Cs2PdH4 (P42/mnm), +1.2% uniaxial strain along [001] by r2SCAN → mean transverse strain -0.329 %
tetradymite-type Bi2Te2Se, +1.5% uniaxial strain along [1-100] by r2SCAN+D3(BJ) → mean transverse strain -0.492 %
RbBeCl3 (Cmc21), +1.6% uniaxial strain along [001] by r2SCAN → mean transverse strain -0.537 %
HgCd5Se4Te2 (P3m1), +1.5% uniaxial strain along [11-20] by r2SCAN → mean transverse strain -0.539 %
B2NP (P-4m2), -1% uniaxial strain along [001] by r2SCAN → mean transverse strain 0.204 %
WMoNaK3O8 (P3m1), -0.5% uniaxial strain along [11-20] by HSE06 → mean transverse strain 0.132 %
NaAg4Cl5 (I4/mmm), +1.5% uniaxial strain along [001] by HSE06 → mean transverse strain -0.530 %
Na2K3RbAs2 (P3m1), -2% uniaxial strain along [11-20] by HSE06 → mean transverse strain 0.561 %